First-principles data

Formula & Space group & Functional & Remark & Result \\
\hline
triclinic CoGa2Al6 & #2 & r2SCAN & - & bulk elastic modulus 77 GPa \\
orthorhombic ZnGeAsP & #24 & Boltzmann equation in r²SCAN & - & fraction of the phonon thermal conductivity carried by interband tunneling at room temperature (r2SCAN BTE) 0.43 %; maximum-to-minimum directional phonon thermal conductivity ratio at room temperature from the r²SCAN functional 1.05; κ_lat along the lowest-conductivity axis (T = 300 K, r²SCAN) 22.28 W m-1 K-1; mean relative phonon linewidth at room temperature (r2SCAN) 0.7 %; orientation-averaged phonon thermal conductivity at room temperature from r²SCAN Boltzmann transport calculations 22.66 W m-1 K-1 \\
Zr2AsTe & R3m & r2SCAN & - & volume 22.6 Å³/atom \\
tetragonal La2Te & #139 & r2SCAN & - & logarithmic average phonon frequency ω_log in r2SCAN 9.3 meV; intrinsic London penetration depth calculated with r²SCAN 74 nm; intrinsic coherence length ξ_0 from r²SCAN 128 nm; relative spread of the superconducting gap Δ_k across the Fermi surface in r2SCAN 160 %; λ⟨ω²⟩ (r2SCAN) 71 meV² \\
alpha-zinc molybdenum oxide & - & r²SCAN with independent particles and HSE06's gap & - & V-number 30.7; difference in optical absorption threshold between polarizations 0.09 eV; independent-particle electronic dielectric constant 3.77; theoretical maximum solar cell efficiency for a film 500 nm thick 0.0 %; optical absorption coefficient α at 589 nm 0.00 per μm \\
orthorhombic La2Te5 & #63 & r²SCAN+rVV10 & - & calculated energy band gap 0.00 eV \\
Sn2OF5 & C2/m & r²SCAN with independent particles and HSE06's gap, where absorption reaches 1 per μm & by direct transitions alone, 0.62 eV above the indirect gap & photon energy at α = 1 × 10⁴ cm⁻¹ 3.94 eV \\
tetragonal RaCu2O2 & #141 & r2SCAN & - & bulk elastic modulus 73 GPa \\